First-principles data

1. α-cristobalite SiO2(101) with 4.9 single silanols per nm², surface O atom (bonded to Si, and to Ga of the adsorbate; accepting an H bond from O; 0.4 Å below the adsorbate-free surface's top heavy atom) beside reacted Ga(NMe2)3 (turned into C6H19GaN3 (with H from the slab, on O)), coverage 0.61 per nm²: r²SCAN+rVV10 (remark: other products may be lower) bond length O-Si 1.60 Å, bond length O-Ga (to the adsorbate) 1.84 Å, hydrogen-bond length from H to its acceptor (accepted from O) 2.27 Å
2. dimerized Si(100) (2×1) fully covered by OH/H pairs, one per dimer, with the OH groups in line along one side of the row, surface O atom (bonded to Si, and to Si of the adsorbate; level with the adsorbate-free surface's top heavy atom) beside the adsorbed product of the step O-H* + SiMe3(NMe2) → O-SiMe3* + HNMe2, surface coverage 0.85 nm⁻²: r²SCAN+rVV10 (remark: the product may have lower forms) bond length O-Si 1.64 Å, bond length O-Si (to the adsorbate) 1.66 Å